DFT results

Pt3Cu2In(010) in Cmmm, 6.0 Å film | hybrid DFT (HSE06) | N(E) within ~0.2 eV of EF: 0.385 states/eV per atom
Ti2TaW2Mo4(100) in C2/m, 19.1 Å film | hybrid DFT (HSE06) | N(E) within ~0.2 eV of EF: 0.632 states/eV per atom
WRh, (110)-cut slab, about 8 Å thick ({100} on the underlying cubic axes) | DFT (r2SCAN) | N(E) within ~0.2 eV of EF: 0.937 states/eV per atom
Ba2CaIn2Sb4 in C2/m | N12 | N(E) within ~0.2 eV of EF: 0.209 states/eV per atom
Pd2AuCu2 in C2/m | hybrid DFT (HSE06) | N(E) within ~0.2 eV of EF: 0.224 states/eV per atom
Hf2CuGe2(010) in C2/m, 3.8 Å film | DFT (PBEsol) | N(E) within ~0.2 eV of EF: 0.705 states/eV per atom
LaIr4B4 in P42/n, (001) surface, 7.9 Å film | hybrid DFT (HSE06) | N(E) within ~0.2 eV of EF: 0.278 states/eV per atom
Sc3TaNb2C6(010) in C2/m, 9.5 Å film | vdW-DF2 | N(E) within ~0.2 eV of EF: 0.258 states/eV per atom
Sc6Cu5Zn(010) in Cmmm, 20.5 Å film | DFT (r2SCAN) | N(E) within ~0.2 eV of EF: 0.684 states/eV per atom
ZrAuCu, (100) film, about 8 Å thick, with Pt for the outermost Au | hybrid DFT (HSE06) | N(E) within ~0.2 eV of EF: 0.393 states/eV per atom | spin polarisation of the electronic states near the Fermi level: 12.34 % | maximum site-projected spin moment: 0.442 μB
Sc4Au2AgGa(11-20) in R-3m, 9.5 Å film | DFT (PBEsol) | N(E) within ~0.2 eV of EF: 0.794 states/eV per atom
MgLaAgIn(110) in F-43m, 5.1 Å film | DFT (PBEsol) | N(E) within ~0.2 eV of EF: 1.106 states/eV per atom